We ran RPBE + transition-state theory with a kT/h prefactor on a regular Si-Si bond site in the near-interface region of Si(001) with a nitrided SiO$_{2}$ dielectric (1.2 Å into the Si from interface 1, total charge 0, reaction: Si-Si + NH3 → Si-NH2 + H-Si) (remark: one path at one site in one model; not checked against measurements) and found that its log10 k$_{f}$ (k$_{f}$ in s⁻¹, ZPE-corrected) at 125 °C is -9.8, its log10 k$_{f}$ (k$_{f}$ in s⁻¹, ZPE-corrected) at 400 °C is -0.3, its log10 k$_{r}$ (s⁻¹, ZPE-corrected, T = 125 °C) is -2.2 and its log10 k$_{r}$ (s⁻¹, ZPE-corrected, T = 400 °C) is 4.2.

We ran r2SCAN + transition-state theory with a kT/h prefactor on V_O near the SiO$_{2}$/Si$_{0.75}$Ge$_{0.25}$(001) interface, Si$_{0.75}$Ge$_{0.25}$ strained to Si (2.0 Å into the amorphous SiO2 from interface 1, total charge 0, reaction: Si-Si + H2 → Si-H + H-Si) (remark: one path at one site in one model; may include a change elsewhere in the stack; the reactants have a lower arrangement; not checked against measurements) and found that its log10 k$_{f}$ (k$_{f}$ in s⁻¹, ZPE-corrected) at 125 °C is -9.6 and its log10 k$_{f}$ (k$_{f}$ in s⁻¹, ZPE-corrected) at 400 °C is -0.2.

We ran HISS + transition-state theory with a kT/h prefactor on regular homopolar Ge-Ge bond near the GeO$_{2}$/Ge(001) interface (1.1 Å into the Ge from interface 1, total charge 0, reaction: Ge-Ge + H2O → Ge-OH + H-Ge) (remark: one path at one site in one model; not checked against measurements) and found that its log10 k$_{f}$ (k$_{f}$ in s⁻¹, ZPE-corrected) at 125 °C is -22.7, its log10 k$_{f}$ (k$_{f}$ in s⁻¹, ZPE-corrected) at 400 °C is -7.9, its log10 k$_{r}$ (s⁻¹, ZPE-corrected, T = 125 °C) is -3.6 and its log10 k$_{r}$ (s⁻¹, ZPE-corrected, T = 400 °C) is 3.4.

When a regular Si-Si bond near the interface of Si4O5N2 on Si(001) (0.1 Å into the amorphous Si4O5N2 from interface 2, total charge 0, reaction: Si-Si + HF → Si-F + H-Si) is calculated with HISS + transition-state theory with a kT/h prefactor (remark: one path at one site in one model; the reactants have a lower arrangement; not checked against measurements), the log10 k$_{f}$ (k$_{f}$ in s⁻¹, ZPE-corrected) at 125 °C is -6.2 and the log10 k$_{f}$ (k$_{f}$ in s⁻¹, ZPE-corrected) at 400 °C is 1.8.